crystal & symmetry & theory & calculated electronic band gap [eV] \\
\hline
K2ZrSnTe4 & P2/m & DFT-HSE06 & 0.2 \\
Mg6FeVO8 & Cmmm & DFT-HSE06 & 2.5 \\
HfTi6Bi & Amm2 & DFT-r2SCAN & 0.0 \\
Li6Mn2O7 & P-1 & DFT-HSE06 & 3.7 \\